| Compound | Symmetry | System | Method | Remark | Si-29 contact hyperfine constant [MHz] | Anisotropic part b of the silicon-29 hyperfine interaction (where A∥ = a + 2b) [MHz] |
|---|---|---|---|---|---|---|
| 4H-SiC | P63mc, #186 | Al on the Si site neighboring Mg on the Si site, 4H polytype, charge 0, spin 3/2, on the hexagonal site of Si and the quasi-cubic site of Si, about Cs symmetry, nucleus: Si with 4 C at 1.85 to 1.89 Å, 3.84 Å from the atom with the most spin, mean of 4 alike | r2SCAN on HSE06 geometries | the isotropic part lacks core polarization | 8.94 | -0.40 |
| diamond cubic Si | Fd-3m | Ga on Si's site next to interstitial Ni, charge 0, spin 1/2, about Cs symmetry, nucleus: Si with 4 Si at 2.34 to 2.36 Å, 4.51 Å from the atom with the most spin, mean of 2 alike | r2SCAN on HSE06 geometries | the isotropic part lacks core polarization | -14.2 | -3.44 |